Task: estimate the DFT-PBE result for Zr6CN3 in R3, #146.
Answer: unit-cell edge length a 5.680 Å, c-axis lattice parameter 15.83 Å, mass density 6.772 g/cm3, mean nearest-neighbour (NN) spacing 2.275 Å, shortest center-to-vertex distance in the Zr coordination polyhedron 2.270 Å and distance from Zr to its farthest first-shell neighbor 2.330 Å

Q: What does DFT-PBE give for TaVCN in R3m, #160 (remark: doubtful: it includes the strain energy of another functional's geometry)?
A: The heat of formation is -0.8 eV atom⁻¹.

Q: What does HSE06@PBE give for a 2D form of ordered Sn0.5Ge0.5Se0.5Te0.5 (remark: doubtful)?
A: The electron affinity (EA) is 3.9 eV.

Q: What does DFT-PBEsol give for ZnSiN2 in R3m, #160 (+2.4% biaxial strain in the (0001) plane, other dimensions held)?
A: The mean nearest-neighbour (NN) spacing is 1.800 Å, the shortest center-to-vertex distance in the Zn coordination polyhedron is 1.954 Å and the distance from Zn to its farthest first-shell neighbor is 2.130 Å.

Q: What does DFT-PBE give for Nb2ZrN3 in P2/m, #10?
A: The average volume per atom is 11 Å3/atom.

Task: estimate the LAK result for Zr2PtZn in P4mm, #99.
Answer: electronic density of states near the Fermi level (within about 0.2 eV) 0.574 states/eV per atom and average Fermi velocity 4.277 10⁵ m/s

Task: estimate the DFT (r2SCAN) result for RbGaF4 in I-4m2, #119.
Answer: calculated band gap 6.5 eV

Task: estimate the rSCAN result for NbWTi2O8 in Immm (+4.5% uniaxial strain along [100]).
Answer: calculated band gap 0.0 eV